Computed values

At the DFT-r2SCAN level, LiF (Fm$\bar{3}$m) (in shear on (111) along [11-2], other stresses relaxed) shows an effective elastic constant of the slowest sound wave at shear strain γ = 14% of 23.6 GPa and an effective elastic constant of the slowest sound wave at shear strain γ = 17.5% of 18.7 GPa.